r2SCAN run on Fr2KAsH2F4 in I4/mmm (remark: doubtful) finished: effective mass of electrons = 0.84 m₀
PBEsol run on Fr2CsCuF6 in Fm-3m (remark: doubtful) finished: effective mass of electrons = 1.60 m₀
TASK run on ordered LiGaSe1.5S0.5 in C2 finished: effective mass of electrons = 0.48 m₀
optB88-vdW run on LiZn2ScSe4 in I-42m finished: effective mass of electrons = 0.30 m₀
r2SCAN run on ordered SrZr0.5Ti0.5O3 in Pm finished: effective mass of electrons = 0.68 m₀
HLE16 run on Li2MgHfSe4 in P2/m (remark: doubtful) finished: effective mass of electrons = 0.61 m₀
AM05 run on Ca3ZnO4 in Cmmm finished: effective mass of electrons = 0.34 m₀
HISS run on KGaGeSe2S2 in C2 finished: effective mass of electrons = 0.43 m₀